DFT results

MgSn3O4 (space group I4mm), sheet, 2 layers by rev-vdW-DF2 -> mean nearest-neighbour (NN) spacing 2.149 Å, out-of-plane distance between the outermost atoms 16.55 Å, average spacing between adjacent layers 9.540 Å
BiRh₄P₃S₄ (space group R3) by MACE-MPA-0+D3(BJ) (machine-learned potential) -> atomic volume 16.3 Å3/atom
(010) AlInTe₃ surface (space group P2₁/c), 12.2 Å thick film by PBEsol+D3(BJ) (remark: doubtful: it includes the strain energy of another functional's geometry) -> surface energy per unit area 0.46 J m-2
(100) ZnHg₂Cd₂S₅ surface (space group I4̄m2), 6.1 Å thick film by SevenNet-l3i5+D3(BJ) (machine-learned potential) -> surface energy per unit area 0.51 J m-2
IrCoCuAl (space group F-43m), (110) surface, 8.2 Å film by vdW-DF -> net spin moment 0.35 Bohr magnetons per atom
MnIr4 (space group I4/m), (110) surface, 8.5 Å film by r²SCAN (remark: not the ground state) -> E_vac − E_F 5.20 eV
PdRaO₃ (space group P6₃mc), V_O⁰ center, simulation box of 30 atoms by LDA -> calculated energy gap between occupied and unoccupied states 0.586 eV
HfMn2Pt9 (space group P4/mmm), Ag substituting for Pt (site 4 of 4), 11.1% Ag by HSE -> DOS near E_F (about ±0.4 eV) 0.401 states/eV per atom, spin polarization ratio near the Fermi energy 6.41 %, M_tot per cell 10.39 μB, maximum local spin moment 4.431 μB
Cr₃Rb₂CsSe₆ (space group Cm) by GGA-PBEsol -> bulk modulus K 48 GPa
D022 InPd₃, Al_In center, substitution level 1/8 by r²SCAN -> DOS near E_F (about ±0.4 eV) 0.481 states/eV per atom
PtNi₄U (space group R3m) by r²SCAN -> aggregate shear-wave velocity V_S 2.442 km s⁻¹, θ_D from the mean sound velocity 340.7 K
MnSn2O2Cl2 (space group C2/m), sheet, 1 layer by r²SCAN+rVV10 (remark: not the ground state) -> mean nearest-neighbour (NN) spacing 2.248 Å, out-of-plane distance between the outermost atoms 3.556 Å, cell length a 3.576 Å, length of lattice vector b 12.03 Å
NiSe (space group P-3m1), sheet, 4 layers by HSE -> E_vac − E_F 4.99 eV
Bi₅SbTe₂S₇ (space group Cm) by PBE0 -> calculated bandgap 1.44 eV
(110) ZnCoMn₂ surface (space group P4mm), 4.0 Å thick film by HISS (remark: doubtful) -> E_vac − E_F 4.13 eV
InFeMn₂N (space group P4/mmm), V_In⁰ center, simulation box of 30 atoms by HSE -> DOS near E_F (about ±0.4 eV) 0.325 states/eV per atom, spin polarization ratio near the Fermi energy -29.27 %, M_tot per cell 61.33 μB, maximum local spin moment 3.727 μB